{"compound": "Au₂O₂Se", "space_group": "I4/mmm", "method": "LDA", "formation energy [eV/atom]": 0.32}
{"compound": "ordered Ge₀.₅Sn₀.₅O", "space_group": "Cmc2₁", "method": "rVV10", "formation energy [eV/atom]": -1.26}
{"compound": "Mn₄EuP₁₂", "space_group": "Im3̄", "method": "PBE+U", "formation energy [eV/atom]": -0.45}
{"compound": "W₄TaGeSi₉", "space_group": "I4mm", "method": "vdW-DF-cx", "remark": "doubtful: it includes the strain energy of another functional's geometry", "formation energy [eV/atom]": -0.34}
{"compound": "Ta2Nb4C3", "space_group": "P-3m1", "method": "PBE", "formation energy [eV/atom]": -0.59}
{"compound": "Sn5C4Ge", "space_group": "R3m", "method": "rev-vdW-DF2", "formation energy [eV/atom]": 0.76}
{"compound": "InY₅N₆", "space_group": "C2/m", "method": "SCAN", "remark": "doubtful: it includes the strain energy of another functional's geometry", "formation energy [eV/atom]": -1.67}
{"compound": "WMo2ReSe8", "space_group": "Pmm2", "method": "rev-vdW-DF2", "formation energy [eV/atom]": -0.51}